First-principles data

1. Ti5Sn3(10-12) slab (P63/mcm), outermost layer Sn, subsurface Ti: r2SCAN E_surf 1.48 J/m²
2. LaGaOSe2(100) slab (Pca21), outermost layer half a plane of O, subsurface Ga: r2SCAN E_surf 0.65 J/m²
3. YZr2N3 (I4/mmm), (110) surface, ending in YZr2N3 over YZr2N3: r2SCAN E_surf 1.34 J/m²
4. ScTi3N4(110) slab (Cmmm), outermost layer half a plane of ScTi, subsurface 2 N: r2SCAN E_surf 2.95 J/m²